Calculated properties

Ag3Fe2Ge in P63/mmc, No. 194 | rev-vdW-DF2 | N(E) within ~0.4 eV of E_F 0.794 states/eV per atom | spin polarization P close to the Fermi level -57.77 % | largest local spin magnetic moment μ_spin 2.916 μB
mu-Nb6Ni7 | vdW-DF2 | N(E) within ~0.4 eV of E_F 1.144 states/eV per atom
Cu3Mo13 in Amm2, No. 38 | optB88-vdW | N(E) within ~0.4 eV of E_F 0.815 states/eV per atom
C8Si4TaTi3 in R3m, No. 160, at 6 GPa | HSE06 | N(E) within ~0.4 eV of E_F 0.125 states/eV per atom